First-principles data

harmonic transition-state theory on r²SCAN+rVV10//rev-vdW-DF2 predicts that the reaction N2H4* → 2 NH2* on Ru(10-15) precovered with 1.8 PhEt per nm² (1.69 nm² cell, PhEt: ethylbenzene) (remark: the same calculation in rev-vdW-DF2 missed its lab check on clean surfaces' barriers; any barrier to entering the layer is left out) has a log10 of the reaction probability per collision from the gas (300 °C, if the layer doesn't block it) of 0.0.

harmonic transition-state theory on r²SCAN+rVV10//rev-vdW-DF2 predicts that the elementary step RhCl(CO)2* → Rh(CO)2* + Cl* on CH3-covered Rh(111) with 6.0 preadsorbed CH3 per nm² (A = 1.01 nm²) (remark: the same calculation in rev-vdW-DF2 missed its lab check on clean surfaces' barriers; the layer rearranges into a higher form than its reference, and a lower one may exist; the search may have missed a lower arrangement of the layer; any barrier to entering the layer is left out; the slab's lower magnetic state isn't used; may be too fast, as any rise to the separated fragments isn't counted) has a log10 of the reaction probability per collision from the gas (300 °C, if the layer doesn't block it) of 0.0.

harmonic transition-state theory on optB88-vdW//rev-vdW-DF2 gives the elementary step NH3* → NH2* + H* on CH2CHCHCH2-covered Mo(110) with 1.8 preadsorbed CH2CHCHCH2 per nm² (A = 1.12 nm²) (remark: the same calculation in rev-vdW-DF2 missed its lab check on clean surfaces' barriers; the layer has a lower arrangement that the search missed; any barrier to entering the layer is left out) a log10 of the reaction probability per collision from the gas (300 °C, if the layer doesn't block it) of -0.7.